First-principles data

TlBa2SbO6 (space group Fm-3m), species: O2, start: crystal by PBE -> energy required to liberate one O2 molecule 1.74 eV per molecule, mass loss as O2 in the first decomposition step 2.3 %
rhombohedral barium manganate(V) (Ba3Mn2O8) (space group R-3m) by r2SCAN+U (remark: the crystal is unstable) -> energy required to liberate one O2 molecule 0.63 eV per molecule